## Al2 Co1 Pt2 (I4/mmm, No. 139)
PET-OMat-S (machine-learned potential) results
lowest optical phonon at the zone centre (negative if imaginary): 91.97 cm⁻¹

## Ga2AlB3N6 (P-62m)
HSE06+D3 results
lattice constant a: 5.011 Å
lattice constant c: 7.315 Å
density: 2.953 g/cm³
mean distance to the nearest neighbour: 1.662 Å

## W3VS8 (P-6m2)
rSCAN results
magnetic moment: 0.1 μB per atom

## Cs3RbK2Sb2 (P3m1)
HSE06 hybrid DFT results
theoretical smallest direct gap: 0.858 eV

## Fe1 Se2 Tl1 (C2/m, No. 12), -2% uniaxial deformation along [010]
HSE06 hybrid DFT results
remark: not the ground state; doubtful
theoretical band gap: 0.0 eV
measured: unstrained Fe1 Se2 Tl1 (C2/m): band gap 0.68 eV (electrical conductivity vs temperature)

## Cd2 Pb3 S6 Sn1 (P-3m1, No. 164)
MACE-MPA-0 (machine-learned potential) results
formation energy: -0.5 eV per atom

## Cu2CdSiO2Te2 (C2)
HSE12 results
onset of strong absorption (10 per μm): 3.060 eV
reflectance at 589 nm: 24.38 %
refractive index at 589 nm: 2.948
extinction coefficient at 589 nm: 0.084
refractive index at 193 nm: 2.142
extinction coefficient at 193 nm: 1.838

## Co5 Fe3 (Cmmm, No. 65)
MACE-MPA-0 (machine-learned potential) results
shear modulus (Hill average): 90.52 GPa
Young's modulus (Hill average): 236.5 GPa
Poisson's ratio (Hill average): 0.306
longitudinal speed of sound in a polycrystal: 6.247 km/s
transverse speed of sound in a polycrystal: 3.300 km/s
elastic Debye temperature: 486.0 K

## β-Ga2O3 (C2/m)
GFN1-xTB (tight binding) results
energy relative to the R-3c structure: -115.8 meV/atom

## Bi1 O3 Sc1 (Cc, No. 9)
HSE06 hybrid DFT results
theoretical smallest direct gap: 3.937 eV

## Cd2 Mg1 Sn2 Te5 (R-3m, No. 166)
revTPSS results
density of states within about 0.2 eV of the Fermi level: 0.119 states/eV per atom

## MgMnCl6 (P312)
TASK results
electron effective mass: 1.49 electron masses

## cesium bisulfide (P2_1/m, No. 11), lattice parameters set to CsHSe values
vdW-DF2 results
electron effective mass: 0.38 electron masses

## Hg1 Pb1 Te2 (P6_3mc, No. 186)
GGA-PBEsol results
density: 6.919 g/cm³
mean distance to the nearest neighbour: 2.889 Å
lattice constant a: 4.592 Å
lattice constant c: 17.43 Å
mean distance from the Pb site to its 4 nearest neighbours: 3.140 Å

## Sc4Fe2O (I4/mmm)
HSE06 hybrid DFT results
theoretical band gap: 0.0 eV

## In1 Ir1 Rh6 (P4/mmm, No. 123), +1.5% uniaxial deformation along [001]
WC results
density of states within about 0.2 eV of the Fermi level: 0.922 states/eV per atom